Calculated properties

- monoclinic In3GaN3As (#8): GFN1-xTB (tight binding) compression modulus 65 GPa
- Hg2SSe (P63mc): PET-MAD-S 1.6 (machine-learned potential) compression modulus 50 GPa
- HfZrGeSiO8 (I-4): DFT-PBEsol compression modulus 237 GPa
- trigonal GaAlNP (#156): DFT-PBEsol compression modulus 110 GPa
- tetragonal Zn2SO (#115): PBEsol+D3 compression modulus 97 GPa
- rhombohedral MgCdTiSnO6 (#146): MACE-MPA-0+D3(BJ) (machine-learned potential) compression modulus 159 GPa
- orthorhombic Zn4Se3Te (#38): Stillinger-Weber (force field) compression modulus 75 GPa
- Mg3I5Cl (P31m): rev-vdW-DF2 compression modulus 17 GPa
- hexagonal TiNb3C2N2 (#187): DFT (r2SCAN) compression modulus 305 GPa
- monoclinic InGa2Al3P6 (#8): DFT-PBEsol compression modulus 83 GPa
- Si3C2Ge (Imm2): SevenNet-l3i5 (machine-learned potential) compression modulus 118 GPa
- Al4PAs3 (Cm): MACE-MPA-0 (machine-learned potential) compression modulus 88 GPa
- rhombohedral Al5PAs4 (#160): DFT-PBEsol compression modulus 75 GPa
- rhombohedral InGa3SbP3 (#160): PET-OMat-S (machine-learned potential) compression modulus 59 GPa
- monoclinic Be24HfMn (#12): MACE-MPA-0 (machine-learned potential) compression modulus 127 GPa
- monoclinic MnCoSb4 (#10): SevenNet-l3i5 (machine-learned potential) compression modulus 58 GPa